{"compound": "4H-SiC", "system": "Si-site As next to Si-site vanadium, 4H polytype, charge +1, spin 1/2, on the hexagonal site of Si and the quasi-cubic site of Si, about Cs symmetry, nucleus: C with 3 Si at 1.87 Å and 1 V at 1.97 Å, 1.97 Å from the atom with the most spin", "method": "r2SCAN on HSE06 geometries", "remark": "in a test radical the isotropic part was over 25% off the all-electron value", "A_iso(¹³C) [MHz]": -12.9, "¹³C anisotropic hyperfine parameter b (A∥ = a + 2b) [MHz]": 1.51}